the dissociation of adsorbed N2O into adsorbed NO and N on CO-precovered Ru(0001) (9.8 CO per nm²) (A = 1.02 nm²) was studied in optB88-vdW//rev-vdW-DF2 (remark: not checked against measurements), where its reaction energy relative to isolated adsorbed species, without coadsorbate interactions equals -1.68 eV.
The (N_i + V_Y) complex in cubic Al2Y (Fd-3m, cubic) was studied in r²SCAN + defect scattering theory (remark: not checked against measurements), where its residual resistivity per atomic percent in the dilute limit equals 61.8 μΩ cm per at.%.
Within r²SCAN molecular dynamics, one impact of a neutral 25 eV Ar atom on β-Si3N4(0001) with 6.0 NH2 and 6.0 NH per nm², after adding 5.3 HCl per nm² (incident along the normal, on a line that passes 1.56 Å from Cl 2.5 Å above the top and 0.60 Å from H 0.7 Å above the top, slab at 0 K, depths below the host's highest atom, negative above it) (remark: one trajectory, not a mean) is found to have a substrate kinetic energy E_k at 426.2 fs of 5.05 eV, a substrate kinetic energy E_k at 467.1 fs of 4.09 eV and a substrate kinetic energy E_k at 507.8 fs of 4.18 eV.
Within ωB97M(2) with measured sublimation enthalpies, the reaction MoCp2Cl2(g) + 10/9 O3(g) → Mo(s) + 4/3 CpH(g) + 10/3 CO(g) + 2 HCl(g) (remark: the same calculation in ωB97M-V missed its lab check) is found to have a reaction enthalpy at 298 K of -5.46 eV.
Within HSE06, a Cu_Ti center in rutile titania (total spin moment of 5 μB in the +2 charge state and 4 μB in the +1 charge state, with a metastable structure in the +1 charge state) (remark: the same atoms are lower as another defect; depends on the cell's size; the host itself traps this carrier about as well) is found to have an ε(+/2+) − E_v of 0.36 eV and an E_c − ε(+/2+) of 3.06 eV.
Within r²SCAN with semicore states, an O atom (bonded to 4 Zn at 1.94 to 2.03 Å) in amorphous Ga-Zn oxide (Ga:Zn = 1:5) (defect-free, quenched sample 3) (remark: such values missed their lab check; a learned potential made the glass) is found to have an oxygen-17 quadrupolar coupling C_Q of 1.97 MHz.
An I atom (bonded to H, and to 3 Rh of the surface) of intact adsorbed HI on clean (111) surface of rhodium (adsorption density 1.01 nm⁻²) was studied in r²SCAN ΔSCF on r²SCAN+rVV10 geometries (remark: not checked against measurements; at best metastable, as a reacted form is lower), where its BE(I 3d5/2) + Φ(adsorbate-free surface) − BE(I 3d5/2, I bonded to H in HI gas) equals -1.59 eV, its I 3d5/2 BE shift, initial-state part (adsorbate-free surface WF added, reference: I bonded to H in gas-phase HI) equals 2.41 eV and its electronic relaxation part of the work-function-corrected iodine 3d5/2 XPS shift vs. I attached to H in HI vapour (Φ of the adsorbate-free surface added) equals -4.00 eV.
Ge on La's site next to Y on La's site in hexagonal La2O3 (P-3m1) (charge +1) was studied in r2SCAN (remark: such values missed their lab check), where its initial-state ΔBE(O 1s) vs. defect-free crystal (single atom at r = 4.4 Å from defect center) equals -0.27 eV, its initial-state ΔBE(O 1s) vs. defect-free crystal (single atom at r = 5.0 Å from defect center) equals 0.01 eV and its initial-state ΔBE(O 1s) vs. defect-free crystal (single atom at r = 5.2 Å from defect center) equals -0.27 eV.
Within r²SCAN+rVV10, an unsupported (112) nanosheet comprising 8 cationic layers of t-HfO2 (P42/nmc) (planes indexed using lattice constants 3.6, 3.6, 5.2 Å, after adsorption of 2 H2O on each face of the 36 Å² cell) (remark: not checked against measurements; it may have no barrier to the lower form; sensitive to the arrangement of H; only metastable) is found to have a magnitude of the vacuum-level offset between the two faces of 0.02 eV.
Within PBEsol, the band of the umbrella of CH3 bonded to C (mixed with the wag of CH2 bonded to C and O; 3 modes per cell) at the reacting site after the step O-H* + Si(OEt)4 → O-Si(OEt)3* + EtOH on a-InGaZnO4 surface at a coverage of 6.9 OH/nm² (simulation cell of 1.2 nm²) (remark: not checked against measurements; one small patch, and a learned potential made the glass; the product may have lower forms; rough, from few k-points) is found to have an in-plane IR intensity per cell (x + y) of 41 km/mol.
an additional H atom in a-Ta50C25N25 (averaged over cells, tunneling neglected) was studied in PBEsol + harmonic transition-state theory on rescaled r²SCAN geometries and vibrations (remark: not checked against measurements; the chain of hops may not join up in DFT; a cell of the glass isn't fully settled; the settled glass's own saddles weren't calculated, which makes the barrier unsure; for H in metallic glasses such barriers are mostly above the measured ones; a learned potential made the glass; may be off by several orders of magnitude), where its lg(D/(m²·s⁻¹)) at 25 °C equals -31.5, its lg(D/(m²·s⁻¹)) at 100 °C equals -26.4 and its lg(D/(m²·s⁻¹)) at 400 °C equals -17.4.
Within r2SCAN, a free-standing 1.16 nm thick (101) film of tetragonal Al3Hf (I4/mmm, tetragonal) (Al3Ti-type (D022), 13 atomic planes, Al termination on both sides, truncated 0.90 Å above the next Al layer) (remark: this method missed its lab check on elements' work functions; partly reconstructed from the ideal cut) is found to have a workfunction ϕ of 4.20 eV.
solid Cr(C4H7)(C5H5)(CO)2 (C4H7 has SMILES C=C([CH2-])C) (molecular crystal, sp. gr. P21/c, Z(primitive) = 4) was studied in PBE0-D4//rev-vdW-DF2 (remark: the same calculation in rev-vdW-DF2 missed its lab check on differences between like compounds; melting and decomposition are ignored; this method overstates metal-organics' vapor pressures, on average over tenfold), where its base-10 logarithm of the vapor pressure in Pa at 25 °C equals 1.3, its base-10 logarithm of the vapor pressure in Pa at 50 °C equals 2.4, its base-10 logarithm of the vapor pressure in Pa at 100 °C equals 4.2, its base-10 logarithm of the vapor pressure in Pa at 150 °C equals 5.6 and its sublimation point at 1 Torr equals 316 K.
a lone Sn adatom on stepped Zn(0001) at the B step (triangular microfacet) was studied in PBEsol (remark: the same calculation in r2SCAN+rVV10 missed its lab check on metal adatoms), where its E_ad at the lower side of the step edge (isolated-atom reference, negative = stable) equals -3.623 eV.
La migration by the vacancy mechanism in AuAl2 (Fm-3m) (on Al's site, paired with a vacancy of Al) was studied in PBEsol on r²SCAN geometries (remark: the same calculation in r2SCAN missed its lab check; an upper bound), where its diffusion activation energy at constant vacancy concentration equals -0.54 eV.
An ordered monolayer of the carboxylic acid C13H10O2 (R-COOH → RCOO* + H*, R = biphenyl-4-yl, H* on a surface anion) on adsorbate-free GaN(10-10) (3.04 molecules per square nanometre, with 1 in the computational cell) was studied in BEEF-vdW on rev-vdW-DF2 geometries (remark: this kind of calculation missed its lab check; such changes were mostly too negative), where its change in work function after coating, taken as the vacuum-level step with band bending neglected equals -1.44 eV.
The (Mg_Al + Zr_Al) complex in alpha-aluminium oxide (charge -1, spin 1/2, about C1 symmetry, nucleus: Al with 6 O at 1.84 to 2.01 Å, 3.52 Å from the atom with the most spin) was studied in r²SCAN on HSE06 geometries (remark: the isotropic part lacks core polarization), where its ²⁷Al isotropic hyperfine coupling constant equals 24.9 MHz and its ²⁷Al anisotropic hyperfine constant b (A∥ = a + 2b) equals 1.37 MHz.
a short-circuited RuAl(110)/Hf0.5Zr0.5O2(001)/RuAl(110) capacitor with a ferroelectric Pca2_1 film (8 cation monolayers, ordered alloy, CsCl-type RuAl adapted to the film's in-plane lattice, sharp single-domain model, polarization taken relative to cubic fluorite, top interface with 1/2 additional N per outermost cation, polarization pointing from the bottom interface toward the top) was studied in LDA on r²SCAN+rVV10 geometries (remark: not checked against measurements), where its ΔΦ_Bn (top interface, vs. stoichiometric interface) equals -0.24 eV.
One H2 molecule in amorphous MgAl2O4 (at one cell's bottleneck, in a ring of 2 Al, 2 Mg and 4 O atoms, centred 1.18 Å from the nearest atom of the undisturbed glass, closest contact H to Mg 1.86 Å, at the transition state) was studied in r²SCAN+rVV10 (remark: a learned potential made the glass; bonds of the glass change), where its net molecular charge (Bader) equals -0.08 e, its length of the intramolecular bond (r_intra) equals 0.762 Å, its maximum displacement d_max of any glass atom equals 1.32 Å, its strain energy E_strain of the host glass equals 0.66 eV and its residual strain energy after gas removal equals 0.26 eV.
Within r²SCAN+rVV10, the reaction O-Ta(NMe2)4* + O3 → O-Ta(NMe2)3(NMeCH2-OOOH)* (oxidant's insertion; following O-H* + Ta(NMe2)5 → O-Ta(NMe2)4* + HNMe2; the grafted Ta is bonded to one O of the surface) on alpha-cristobalite SiO2 (101) surface, single silanol coverage 4.9 /nm² (surface supercell of 1.63 nm²) (remark: not checked against measurements; a higher saddle may lie on the way; a spin crossing wasn't calculated; one determinant describes ozone poorly) is found to have an apparent activation energy (TS relative to the separated reactants) of -1.18 eV and a reverse activation energy from an intermediate of 1.44 eV.
Within r²SCAN-D4/SMD//B3LYP-D4, the aqueous reaction Y(OH)2(H2O)-OSi(OH)3 + F⁻ (Y–O cleavage, Y silicate cluster model) (3 extra explicit H2O, [etchant] = 1 M, incoming ligand coordinates to the metal first) (remark: this method missed its lab check; the change with temperature is unreliable; the metal has fewer neighbors than in many solids, so may react far more easily than its film; the metal may hold too few waters; ωB97M-V's barriers on metals are below measured ones; forms with a further bridge, which can be much lower, were left out) is found to have a log10 of the Eyring rate constant per bond (s⁻¹) at 80 °C and 1 M etchant of 8.6.
The (F_O + Y_Hf) complex in hafnon (hafnium orthosilicate) (charge -1, spin 1/2, about Cs symmetry, nucleus: Si with 3 O at 1.63 to 1.64 Å and 1 F at 1.95 Å, with the most spin) was studied in DD-PBE0 on HSE06 geometries (remark: this charge is never the stable one; the isotropic part lacks core polarization), where its ²⁹Si a_iso equals -629 MHz and its A_dip(²⁹Si) (A∥ = A_iso + 2A_dip) equals -40.0 MHz.
C on O's site next to a vacancy of O in beta-Ga2O3 (C2/m) (on the O site with 4 Ga neighbours at a mean 2.01 Å and the O site with 3 Ga neighbours at a mean 1.87 Å, net spin 0 μB at charge +2 and 1 μB at charge +1, in a metastable form at charge +1) was studied in HSE06 (remark: one charge is never the lowest (negative U); from an extrapolated curve; such values missed their lab check), where its ΔE_rel at q = +1, initial geometry q = +2 equals 1.73 eV.
Within HSE06, Ti on Mg's site in MgO (Fm-3m) (net spin 0 μB at charge +2 and 1 μB at charge +1) (remark: such values missed their lab check) is found to have a ΔE_rel at q = +2, initial geometry q = +1 of 1.28 eV, a HR factor, q = +2, starting at the q = +1 geometry of 16, an energy of the effective phonon mode at charge +2, 1D configuration coordinate for the +2/+1 transition of 77 meV, a ΔE_rel at q = +1, initial geometry q = +2 of 1.31 eV, a HR factor, q = +1, starting at the q = +2 geometry of 17 and an energy of the effective phonon mode at charge +1, 1D configuration coordinate for the +2/+1 transition of 75 meV.